{"formula": "YZrN2", "sg": "R-3m", "xc": "r²SCAN", "highest zone-centre vibrational wavenumber excluding the longitudinal-optical (LO) shift [cm-1]": 544}
{"formula": "anti-CdI2-type Ti2O", "sg": "P-3m1", "xc": "r²SCAN", "highest zone-centre vibrational wavenumber excluding the longitudinal-optical (LO) shift [cm-1]": 498}
{"formula": "NiHf2N2", "sg": "I4/mmm", "xc": "r²SCAN", "highest zone-centre vibrational wavenumber excluding the longitudinal-optical (LO) shift [cm-1]": 623}
{"formula": "Sr3Au2", "sg": "R-3", "xc": "r²SCAN", "highest zone-centre vibrational wavenumber excluding the longitudinal-optical (LO) shift [cm-1]": 132}
{"formula": "Sc4InN3", "sg": "P6_3/mmc", "xc": "r²SCAN", "highest zone-centre vibrational wavenumber excluding the longitudinal-optical (LO) shift [cm-1]": 587}
{"formula": "Ni6Zn2B", "sg": "Fm-3m", "xc": "r2SCAN+rVV10", "highest zone-centre vibrational wavenumber excluding the longitudinal-optical (LO) shift [cm-1]": 687}
{"formula": "Sr4Nb5O15", "sg": "C2/m", "xc": "r²SCAN", "highest zone-centre vibrational wavenumber excluding the longitudinal-optical (LO) shift [cm-1]": 754}